According to r2SCAN meta-GGA, the rhodium titanium sulfide Rh2Ti4S9 (space group P-3c1) has a number of electrons in occupied 4d states per Rh atom of 7.9, a band center ε_4d − E_F of occupied Rh states of -3.08 eV, a number of electrons in occupied 3d states per Ti atom of 2.7, a band center ε_3d − E_F of occupied Ti states of -3.22 eV, a number of electrons in occupied 3p states per S atom of 4.6 and a band center ε_3p − E_F of occupied S states of -4.19 eV.

According to r²SCAN+rVV10 shifted to the HSE06 gap, KLaAg2Sb2 (space group P-3m1) has a long-wavelength refractive index of 3.57, an optical dielectric constant of 12.7, a real refractive index (589 nm) of 4.74, a long-wavelength Δn of 0.769, a birefringence at 589 nm of 1.717 and a photon energy at which the direct absorption coefficient reaches 1 μm⁻¹ of 1.30 eV.